Computed values

Crystal	Case	Method	Sn(central)–O(leaving) Wiberg index	Charge of the central Sn in Knizia's intrinsic atomic orbital scheme [e]	IAO charge on the leaving O [e]	WBI(Sn–O, forming)
the first transition state in the aqueous cleavage of the Sn-O bond of Sn(OH)3-OZn(OH)(H2O)2 (a cluster model of an oxide of In, Ga, Zn or Sn, such as IGZO or ITO) by H2O2 (keeping its O-O bond)	3 further explicit waters, etchant at 1 mol/L, a path on which the metal first binds the new group; at this point: Sn-O forms	ωB97M-V/SMD//B3LYP-D4	0.48	1.96	-0.99	0.05